Calculated properties

r²SCAN predicts that the (11-20) surface of SnGeSiO6 in P312 (9.6 Å film) has an ionisation energy of 8.1 eV.
r2SCAN+D4 predicts that a sheet of CdBr2 in P63mc (2 layers) has an ionisation energy of 7.6 eV.
PBEsol predicts that Na3CoO2(100) in No. 136 (film 9.3 angstroms in thickness) has an ionisation energy of 2.3 eV.
EV93 predicts that AgSbS2(100) in No. 62 (film 12.3 angstroms in thickness) has an ionisation energy of 5.1 eV.